Simulation summary

Formula & Symmetry & Case & Method & Remark & Result \\
\hline
BaPd₂Ge & R3̄m, No. 166 & - & optB88-vdW & - & density of states within about 0.2 eV of the Fermi level 0.603 states/eV per atom; mean Fermi velocity 5.590 10⁵ m/s \\
Cd₅ZnS₂Se₄ & Cm, No. 8 & neutral S interstitial, 36 atoms/cell & DFT (r2SCAN) & - & largest shift of a host atom 1.256 Å \\
Ti5Al3 & Fmmm & - & MACE-MPA-0 (machine-learned potential) & - & volume 16.6 Å³/atom \\
Ra₂TeF₂ & I4/mmm, No. 139 & Sb at the Te position, 1 of 5 replaced & DFT (r2SCAN) & doubtful & largest spin moment on one atom 0.590 μB \\
ordered Mg₀.₅Cd₀.₅S₀.₅Te₀.₅ & Pmm2, No. 25 & - & r²SCAN+D4 & - & computed widest gap near the Fermi level 1.579 eV; computed gap between filled and empty levels 1.579 eV \\
Nb₂WS₄Se₂ & Cm, No. 8 & sheet, 1 monolayer & r²SCAN+D3(BJ) & - & mean distance to the nearest neighbour 2.453 Å; height between the outermost atoms 3.258 Å; lattice constant a 5.763 Å; lattice constant b 10.01 Å \\
AuCu₂In & I4̄m2, No. 119 & neutral In monovacancy, 36 atoms/cell & DFT (r2SCAN) & - & mean outward shift of the defect site's first shell of neighbours -0.107 Å; largest shift of a host atom 0.168 Å \\
CaMnRuSi₂ & I4̄m2, No. 119 & Ga at the Si position, 1 of 10 replaced & DFT (r2SCAN) & - & lattice constant a 4.007 Å; lattice constant c 10.52 Å; mean distance from the doped site to its 5 nearest neighbours 2.511 Å; change in volume per atom 0.939 % \\
Ag7Al & P-1 & neutral N interstitial, 24-atom cell & DFT (r2SCAN) & - & largest shift of a host atom 0.315 Å \\
KLiO & Cmce, No. 64 & (001) surface, 9.6-Å-thick slab & DFT (PBEsol) & - & surface energy 0.84 J/m2 \\
TlHBr₂ & I4/mcm, No. 140 & (100) surface, 11.0-Å-thick slab & hybrid DFT (HSE06) & doubtful: the reference from which the result counts may be unsound & surface energy 0.05 J/m2 \\
Na₂Li₂IrO₄ & C2/m, No. 12 & - & DFT (PBEsol) & - & energy of formation -1.44 eV/atom \\